First-principles data

cubic LiTiCo2H6 (lithium titanium cobalt hydride) (space group Fm-3m) | r2SCAN | B_0 148 GPa
PdF2 (space group Im-3m) | r2SCAN | B_0 27 GPa
Na2RuF6 (space group P-31m) | r2SCAN | B_0 49 GPa
VRe2Ga (space group P4/mmm), no spin | r2SCAN | B_0 273 GPa
La2CoSnO6 (space group P21/c) | r2SCAN+U | B_0 156 GPa
tetragonal Sc-Mg-Cu compound Sc2MgCu2 (space group P4/mbm) | r2SCAN | B_0 79 GPa
tetragonal Ni-Ga compound Ni11Ga9 (space group P4/m) | r2SCAN | B_0 175 GPa
tetragonal NaFeP (sodium iron phosphide) (space group P4/nmm) | r2SCAN | B_0 52 GPa